Computed values

1. 4H-SiC [P63mc], interstitial Fe, 4H polytype, neutral, 2 unpaired electrons: HSE06 (partly with r2SCAN force constants) + T-matrix (remark: not checked against measurements; leaves out scattering by the defect's spin or reorientation; from a small supercell, whose images affect the defect strongly) frequency of resonant phonon scattering 2.8 THz
2. carbon [Fd-3m, #227], O_C center, charge -1, 1 unpaired electron: r2SCAN + T-matrix (remark: not checked against measurements; leaves out scattering by the defect's spin or reorientation; rough, as its spin state depends on the k-points) frequency of resonant phonon scattering 9.6 THz